compound & system & method & remark & ⁹¹Zr Fermi contact term A_iso [MHz] \\
\hline
monoclinic ZrO2 & complex of substitutional niobium on the zirconium site and substitutional strontium on the zirconium site (Nb_Zr–Sr_Zr), charge -2, spin 1/2, about C1 symmetry, nucleus: Zr with 7 O at 2.06 to 2.27 Å, 3.41 Å from the atom with the most spin & HSE06 & hardly checked against measurements for such a metal; the isotropic part is numerically unsure by about 3 MHz; the isotropic part lacks core polarization & -9.63 \\